Computed values

* diamond cubic Si (space group Fd-3m), Bi on Si's site next to C on Si's site, charge 0, spin 1/2, about C3v symmetry, nucleus: Si with 3 Si at 2.33 to 2.34 Å and 1 Bi at 2.65 Å, 4.42 Å from the atom with the most spin, mean of 3 alike: r²SCAN on HSE06 geometries (remark: the isotropic part lacks core polarization) isotropic hyperfine constant a(²⁹Si) -27.1 MHz, ²⁹Si dipolar hyperfine coupling T (A∥ = a_iso + 2T) -8.78 MHz
* B on Si's site with added H near the interface of pseudomorphic Si0.75Ge0.25 on Si(001), z = 7.5 Å into Si, with z = 0 at interface 1: HSE06 hybrid DFT (remark: one site in one model; shallow levels aren't counted) stable charge state q for E_F anywhere in the Si0.75Ge0.25 band gap 0.00 e
* non-crystalline Al2O3 layer over a non-crystalline InGaZn4O7 underlayer, Zn atom (bonded to 3 O at 1.89 to 1.96 Å; 2.5 Å from the defect's centre; 3.1 Å into the amorphous InGaZn4O7 from the interface) at an O vacancy (charge +2; 2.2 Å into the amorphous InGaZn4O7 from the interface) in a stack: PBEsol ΔSCF on HSE06 geometries (remark: atoms' shifts narrowly missed their lab check; one small model of the interface) Zn 2p chemical shift relative to the same atom in the absence of the defect 1.21 eV, initial-state contribution to the Zn 2p core-level shift relative to the same atom without the defect 1.44 eV, final-state relaxation contribution to the Zn 2p BE shift vs. the same atom with no defect -0.23 eV
* a bilayer of SnSSe (Se-Sn-S from the bottom) on GaSe in AbbA BaC stacking, sites lettered from the bottom, anions in capitals, strained to a common lattice: HSE06-D3(BJ) on r²SCAN+rVV10 geometries (remark: not checked against measurements) potential step (top vacuum minus bottom vacuum) -355.0 mV
* hydrogenated amorphous silicon carbonitride (SiCN:H) with 21% H (modelled as Si46N32C26H28), reaction Si-C + H2 → Si-H + H-C of one molecule with one Si-C bond, at one 1.9 Å bond picked for a low product, with the attacked Si bonded to 2 N and 2 C, and the leaving C to 3 Si at angles of 110° and 117° to the bond: rev-vdW-DF2 on r²SCAN+rVV10 geometries (remark: not checked against measurements; the glass is a bond-switching model; this glass's gap and easiest reactions may be those of defects) energy of the molecular precursor state relative to the gas-phase molecule plus the empty glass 0.79 eV
* cubic Y2O3 (space group Ia-3, #206), yttrium-site cobalt (CoY), Y site with 6 O ligands, mean bond length 2.28 Å, net spin moment 3 μB when the charge is -1 and 2 μB when it is -2, metastable geometry at charge -1: DD-r²SCAN (remark: a lower electronic state was found; such values missed their lab check) vertical photoionization energy for electron emission from charge state -2 2.49 eV
* single interstitial Ir atom in a-La2Si2O7, charge: +1, configurational average over supercells: DD-PBE0 on r²SCAN geometries (remark: not checked against measurements; a learned potential made the glass; a lower path may be missing) effective migration barrier over 10 Å, measured from the lowest site 2.89 eV
* amorphous In-Ga-Zn-O (In:Ga:Zn = 1:4:1), O atom (bonded to 2 Ga and 1 Zn; 4.00 Å from the defect) at an O vacancy (charge 0; the missing O was bonded to 2 Ga and 1 Zn; nearest metals Ga at 1.5 Å, Ga at 1.6 Å, Zn at 2.2 Å, Zn at 3.6 Å and Zn at 3.6 Å): r2SCAN meta-GGA (remark: such values missed their lab check; a learned potential made the glass) ¹⁷O NMR quadrupolar coupling parameter C_Q 5.72 MHz, EFG asymmetry parameter η 0.39
* CH3 on Ru(10-15) with 2.4 Me-amd nm⁻² preadsorbed, 1.69 nm² cell, Me-amd: N,N'-dimethylacetamidinate: r²SCAN+rVV10//rev-vdW-DF2 (remark: the same calculation in rev-vdW-DF2 missed its lab check on clean surfaces) adsorbate binding energy (negative = attractive) -2.01 eV
* AlN, nitrogen–silicon complex (N(i)–Si(Al)), charge -1, spin 1/2, about C1 symmetry, nucleus: N with 1 Si at 1.82 Å and 3 Al at 1.89 to 1.90 Å, 1.82 Å from the atom with the most spin, mean of 2 alike: r²SCAN on HSE06 geometries (remark: this charge is never the stable one) C_Q(¹⁴N) 0.86 MHz, Voronoi atomic spin population ρ 0.080 electrons
* CHCHCHCH adsorbed on the Hf/N-terminated HfN(100) surface: rev-vdW-DF2 net adsorbate charge (Bader partitioning of the electron density) -1.64 e, adsorbate-induced work function change, one adsorbate per 1.03 nm² 0.56 eV, highest-frequency harmonic mode of the adsorbate 2958 cm-1
* In-Zn-O in the amorphous phase (In:Zn at. ratio 1:3), O atom (bonded to 1 In and 3 Zn; 2.17 Å from the defect) at an O vacancy holding one H (charge +1; as H on metal; the missing O was bonded to 1 In and 3 Zn; nearest metals In at 1.8 Å, Zn at 2.1 Å, Zn at 2.2 Å, Zn at 2.2 Å and In at 3.3 Å): r2SCAN meta-GGA (remark: such values missed their lab check; a learned potential made the glass) ¹⁷O NMR quadrupolar coupling parameter C_Q -1.90 MHz, EFG asymmetry parameter η 0.37